Calculated properties

With r²SCAN+rVV10, we obtain for single Cd atom on freestanding monolayer 1H-MoSe2 with one Mo and its six coordinating Se atoms removed (as adsorbed) (remark: this method missed its lab check) a perpendicular distance from the mid-plane of the sheet of 0.00 angstrom.
Calculations on one Ga atom on free-standing monolayer 1H-MoSe2 with one Mo vacancy (where it lands) with r²SCAN+rVV10 (remark: this method missed its lab check) yield a perpendicular distance from the mid-plane of the sheet of 0.00 angstrom.
With r²SCAN+rVV10, we obtain for one Sc atom on free-standing graphene with a divacancy whose 4 rim atoms are replaced by N and O in turn (at the transition state for passing through) a perpendicular distance from the mid-plane of the sheet of 0.07 angstrom, a net atomic charge of Sc from Bader analysis of 1.63 e, a distance of closest approach between Sc and N atoms of 2.00 angstrom, a distance of closest approach between Sc and O atoms of 2.03 angstrom, a distance of closest approach between Sc and C atoms of 2.53 angstrom and a sheet deformation energy of 1.26 eV.
With r²SCAN+rVV10, we obtain for one Cs adatom on free-standing monolayer 1H-MoS2 with one Mo replaced by Re (at the highest point of the minimum-energy path through the sheet) a perpendicular distance from the mid-plane of the sheet of 0.00 angstrom, a net atomic charge of Cs from Bader analysis of 0.61 e, a Hirshfeld magnetic moment of Cs of 0.09 Bohr magnetons, a total spin moment of the cell of 2 Bohr magnetons, a distance of closest approach between Cs and Re atoms of 2.46 angstrom and a distance of closest approach between Cs and S atoms of 2.73 angstrom.